DFT results

At the HSE06 (relaxed in HSE06) level, interstitial Cl in amorphous Ga-Zn-O with an Ga/Zn atomic ratio of 1/1 (averaged across sites) (remark: a learned potential made the glass; not checked against measurements; a lower hop is often missed; one hop doesn't show how mobile it is) shows a lowest energy barrier for one Cl jump between sites at charge state -1 of 1.34 eV.
At the DD-PBE0 level, interstitial H in amorphous In-Sc oxide (In:Sc = 5:1) (mean over sites) (remark: a learned potential made the glass; not checked against measurements) shows a lowest single-hop barrier for proton transfer to another O, charge +1 of 0.64 eV.
At the HSE06 (relaxed in HSE06) level, an O vacancy capturing one H in amorphous In-Ge-O (In:Ge = 5:1) (averaged across sites) (remark: a learned potential made the glass; not checked against measurements; in r2SCAN it would probably ionise first at some sites) shows a smallest activation energy for an elementary H jump between metal cations, charge state +1 of 1.39 eV and a minimum barrier for a single hop converting M–H to hydroxyl, q = +1 of 1.07 eV.
At the DD-PBE0 level, interstitial O in amorphous In-Zn-O with an In/Zn atomic ratio of 1/2 (averaged across sites) (remark: a learned potential made the glass; not checked against measurements; it may sooner change its charge at some sites; a lower hop is often missed) shows a lowest single-hop barrier (charge -2, the spare oxide ion moves on) of 0.81 eV.
At the hybrid DFT (HSE06) level, interstitial H in amorphous In-Ga-Sn-Zn oxide (In:Ga:Sn:Zn = 2:1:1:2) (mean over 3 sites with 2 In + 1 Zn around the hydroxyl's O) (remark: a learned potential made the glass; not checked against measurements) shows a lowest single-hop barrier for proton transfer to another O, charge +1 of 0.68 eV.
According to DFT (r2SCAN), Cl_i in a-InGaZnO4 (averaged across sites) (remark: a learned potential made the glass; not checked against measurements; a lower hop is often missed; one hop doesn't show how mobile it is) has a lowest energy barrier for one Cl jump between sites at charge state -1 of 1.20 eV.
According to HSE06 (relaxed in HSE06), interstitial H in amorphous Sn-Zn oxide (Sn:Zn = 2:1) (mean over sites) (remark: a learned potential made the glass; not checked against measurements) has a lowest single-hop barrier for proton transfer to another O, charge +1 of 0.62 eV.
According to hybrid DFT (HSE06), interstitial molecular H2 in amorphous indium gallium oxide (In:Ga = 1:2) (mean over sites beside voids) (remark: a learned potential made the glass; not checked against measurements) has a barrier height of the easiest single hop of H2 to a new site, charge state 0 of 0.91 eV.
At the hybrid DFT (HSE06) level, interstitial O in amorphous In-Zn-O with an In/Zn atomic ratio of 2/1 (averaged across sites) (remark: a learned potential made the glass; not checked against measurements; it may sooner change its charge at most sites; a lower hop is often missed) shows a lowest single-hop barrier (charge -2, the spare oxide ion moves on) of 0.96 eV and a lowest single-hop barrier (charge 0, the O-O bond passes to another pair of O) of 1.44 eV.
According to hybrid DFT (HSE06), interstitial H in amorphous In-Si oxide (In:Si = 5:1) (mean over 3 sites with 1 In around the site) (remark: a learned potential made the glass; not checked against measurements; in r2SCAN it would probably ionise first at some sites; a larger cell would probably lower r2SCAN's barrier at some sites) has a minimum barrier for a single hop converting M–H to hydroxyl, q = -1 of 0.71 eV.
According to DFT (r2SCAN), interstitial F in amorphous In-Ga-Zn oxide (In:Ga:Zn = 3:2:1) (mean over sites) (remark: a learned potential made the glass; not checked against measurements; a lower hop is often missed; one hop doesn't show how mobile it is) has a lowest energy barrier for one F jump between sites at charge state -1 of 0.94 eV.
According to DFT (r2SCAN), interstitial O in amorphous Ga-Zn-O with an Ga/Zn atomic ratio of 2/1 (averaged across sites) (remark: a learned potential made the glass; not checked against measurements; it may sooner change its charge at most sites; a lower hop is often missed) has a lowest single-hop barrier (charge 0, the O-O bond passes to another pair of O) of 1.03 eV.
According to hybrid DFT (HSE06), interstitial F in amorphous Ga-Zn-O with an Ga/Zn atomic ratio of 1/2 (mean over 3 sites with 1 Ga + 2 Zn around the defect's anion) (remark: a learned potential made the glass; not checked against measurements; a lower hop is often missed; one hop doesn't show how mobile it is) has a lowest energy barrier for one F jump between sites at charge state -1 of 0.99 eV.
At the hybrid DFT (HSE06) level, an O vacancy in amorphous In-Hf-Zn oxide (In:Hf:Zn = 3:1:2) (mean over sites) (remark: a learned potential made the glass; not checked against measurements) shows a lowest single-hop vacancy migration barrier, charge +2 of 0.54 eV.
At the hybrid DFT (HSE06) level, vacant O site in amorphous In–Al–Zn oxide (In:Al:Zn = 3:1:2) (averaged across sites) (remark: a learned potential made the glass; not checked against measurements) shows a lowest single-hop vacancy migration barrier, charge +2 of 0.63 eV.
According to hybrid DFT (HSE06), an O vacancy in amorphous Sn-Zn oxide (Sn:Zn = 1:1) (mean over 12 sites with 2 Sn + 1 Zn around the O site) (remark: a learned potential made the glass; not checked against measurements) has a lowest single-hop vacancy migration barrier, charge +2 of 0.50 eV.
According to DD-PBE0, interstitial molecular N2 in amorphous In-Ga-Zn-O with In:Ga:Zn of 2:2:1 (mean over sites beside voids) (remark: a learned potential made the glass; not checked against measurements; a lower hop is often missed; one hop doesn't show how mobile it is; the sites that gave a value needn't be typical) has a barrier height of the easiest single hop of N2 to a new site, charge state 0 of 1.25 eV.
At the hybrid DFT (HSE06) level, an O vacancy capturing one H in amorphous In-Sn-O (In:Sn = 9:1) (averaged across sites) (remark: a learned potential made the glass; not checked against measurements; in r2SCAN it would probably ionise first at most sites) shows a minimum barrier for a single hop converting M–H to hydroxyl, q = +1 of 1.35 eV and a smallest activation energy for an elementary H jump between metal cations, charge state +1 of 1.40 eV.